Computed values

According to ωB97M-V//r2SCAN+rVV10, the reaction Si-H* + Ti(NMe2)4 → Si-Ti(NMe2)3* + HNMe2 (ligand exchange on a hydrogen-ended surface) on Si(100)-(2×1), with one H on each dimer atom (1.18 nm² cell) (remark: not checked against measurements) has a pre-reaction adsorption energy, negative when bound of -0.76 eV, an E(separated products) − E(separated reactants) of -0.19 eV, a reaction energy from separated reactants to adsorbed products, before desorption of -0.45 eV and a product desorption energy of 0.25 eV.
According to rev-vdW-DF2//r2SCAN+rVV10, the etch step (*O)2Si(OH)2 + H2O(g) → (*O)Si(OH)3 + *OH (H2O breaking the Si-O back bond, with a neighbouring group of the surface as the proton's relay; once the site has reacted with 1 H2O) on noncrystalline SiO2 surface with 4.1 OH per 100 Å² (at the Si atom initially coordinated to four O atoms at 1.62, 1.63, 1.63 and 1.64 Å, breaking the 1.64 Å bond, 1.45 nm² supercell) (remark: not checked against measurements; one patch of a glass that a learned potential made; one site of one small amorphous model; the surface is metastable, as it has a lower form) has an initial-state adsorption energy E_ad (negative for binding) of -0.74 eV, a reaction energy from separated reactants to product of -0.21 eV and a relative energy of the product at the best site found (separated reactants as zero) of -0.55 eV.